{"compound": "unpassivated, adsorbate-free Si(001) surface, 2×1", "system": "reaction BH3(g) → BH2* + H* (dissociative adsorption) at facing atoms of two dimer rows (bare Si and bare Si), surface cell area 2.36 nm²", "method": "transition-state theory on RPBE//r2SCAN+rVV10", "remark": "r2SCAN+rVV10 missed its lab check on barriers; the path was followed in a higher electronic state", "lg(k/s⁻¹), adsorbed state → TS, at 400 °C": 7.0, "lg(k/s⁻¹), adsorbed state → TS, at 600 °C": 8.1, "lg(k/s⁻¹), adsorbed state → TS, at 800 °C": 8.8, "lg(k/s⁻¹), adsorbed state → TS, at 1000 °C": 9.3}
{"compound": "otherwise H-terminated Si(001)-(2×1)", "system": "reaction SiH2CH3* → SiH* + CH4(g) (elimination from an adsorbed fragment; the group's CH3 leaves with one of its own H atoms) at the two atoms of one dimer (Ge-SiH2CH3 and Ge-H), surface cell area 2.36 nm²", "method": "transition-state theory on ωB97M-V//r2SCAN+rVV10 with a CCSD(T) cluster correction", "remark": "not checked against measurements", "lg(k/s⁻¹) at 400 °C": -8.4, "lg(k/s⁻¹) at 600 °C": -3.4, "lg(k/s⁻¹) at 800 °C": -0.3, "lg(k/s⁻¹) at 1000 °C": 1.8}
{"compound": "amorphous SiO2 with 4.1 Si-CH3 per nm²", "system": "etch step (*O)3Si(CH3) + HF(g) + H2O(g) → (*O)3SiF + CH4(g) + H2O(g) (HF replacing CH3, with H2O as the proton's relay), initial Si site coordination: 3 O at 1.62/1.64/1.67 Å + 1 C at 1.85 Å, A_cell = 1.45 nm²", "method": "transition-state theory on HSE06-D3(BJ)//r2SCAN+rVV10", "remark": "r2SCAN+rVV10 missed its lab check on barriers; a lower path may exist; may include the release of crowding strain; one patch of a glass that a learned potential made; one site of one small amorphous model", "log10 of the rate coefficient in s⁻¹ for crossing the activation barrier from the adsorbed state, 25 °C": -28.4, "log10 of the rate coefficient in s⁻¹ for crossing the activation barrier from the adsorbed state, 250 °C": -11.6, "log10 of the rate coefficient in s⁻¹ for crossing the activation barrier from the adsorbed state, 600 °C": -2.6}